First-principles data

Task: estimate the r2SCAN meta-GGA result for trigonal SrGa2TiN4 (space group P3121).
Answer: electronic permittivity 6.25, lowest optical vibration at Γ 87 cm⁻¹, highest vibration at Γ, with the longitudinal shift 794 cm⁻¹ and mean frequency of the polar vibrations 343 cm⁻¹